r2SCAN run on VMo2 (space group C2/m) finished: energy of formation = -0.13 eV/atom
r2SCAN run on B6Ge (space group R-3m) finished: energy of formation = 0.06 eV/atom
LDA run on In2Ga3AlSb6 (space group P3m1) (remark: doubtful: it includes the strain energy of another functional's geometry) finished: energy of formation = -0.07 eV/atom
LDA run on NbWMo3 (space group Cmcm) (remark: doubtful: it includes the strain energy of another functional's geometry) finished: energy of formation = -0.07 eV/atom
MS-PBEl run on CaFe2S4 (space group I4/m) (remark: doubtful: it includes the strain energy of another functional's geometry) finished: energy of formation = -0.78 eV/atom
RPA@r2SCAN run on ZrAlZn (space group I4mm) finished: energy of formation = -0.27 eV/atom
r2SCAN run on Ge2Sn3Si2C (space group Amm2) finished: energy of formation = 0.52 eV/atom
PET-OMAD-S (machine-learned potential) run on NbSi3CGe3 (space group Amm2) finished: energy of formation = 0.21 eV/atom
RPA@r2SCAN run on RbInAsH (space group P3m1) finished: energy of formation = -0.39 eV/atom
r2SCAN run on Cs2KRbO4Cl2 (space group Cm) finished: energy of formation = -1.34 eV/atom
PBEsol run on YAgO (space group P4/nmm) finished: energy of formation = -2.07 eV/atom
HSE06 run on Zr3Mo (space group Immm) finished: energy of formation = 0.02 eV/atom
PET-OMAD-S+D3(BJ) (machine-learned potential) run on Si2SSe3 (space group Cm) (remark: doubtful: it relaxed to a cell whose proportions differ from the given one's by over 8%) finished: energy of formation = -0.45 eV/atom
PBEsol run on SrCuZnGa (space group R3m) finished: energy of formation = -0.25 eV/atom
AM05 run on Au4Si (space group Im-3m) finished: energy of formation = 0.12 eV/atom
LDA run on YRhH6 (space group R-3m) finished: energy of formation = -0.57 eV/atom
PET-MAD-S 1.6+D3(BJ) (machine-learned potential) run on Cs2KRbSeS (space group I212121) finished: energy of formation = -1.28 eV/atom
PET-OMAD-S (machine-learned potential) run on Ba6SrCa2Zn3 (space group Cmm2) finished: energy of formation = -0.06 eV/atom
r2SCAN run on CaLaIr (space group P3m1) finished: energy of formation = -0.47 eV/atom
RPA@r2SCAN run on MoNi2 (space group P6/mmm) finished: energy of formation = -0.01 eV/atom
HSE06 run on InAl3P2Sb2 (space group R3m) finished: energy of formation = -0.37 eV/atom
HSE06 run on W3TiN4 (space group Pm) (remark: doubtful: it includes the strain energy of another functional's geometry) finished: energy of formation = -0.41 eV/atom
r2SCAN run on ErAl2 (space group P6/mmm) (remark: doubtful) finished: energy of formation = -0.54 eV/atom
LDA run on IrPt2Zn (space group P4/mmm) finished: energy of formation = -0.15 eV/atom
LAK run on Ba4As2BrI (space group R-3m) (remark: doubtful: it includes the strain energy of another functional's geometry) finished: energy of formation = -1.82 eV/atom
r2SCAN run on LiPbP (space group P4/nmm) finished: energy of formation = -0.35 eV/atom
PET-OMAD-S+D3(BJ) (machine-learned potential) run on GeSi4C5 (space group I-4) finished: energy of formation = -0.18 eV/atom
r2SCAN run on KAgAl2S4 (space group I-42m) finished: energy of formation = -1.09 eV/atom
r2SCAN+rVV10 run on LaYCN2O2 (space group P3m1) finished: energy of formation = -2.39 eV/atom
LDA run on Cu3BiS4 (space group I-42m) (remark: doubtful: it includes the strain energy of another functional's geometry) finished: energy of formation = -0.31 eV/atom
mBEEF run on SnPS3 (space group R-3) (remark: doubtful: it includes the strain energy of another functional's geometry) finished: energy of formation = -0.33 eV/atom
HSE06 run on ZrNb2CN2 (space group I4/mmm) finished: energy of formation = -1.08 eV/atom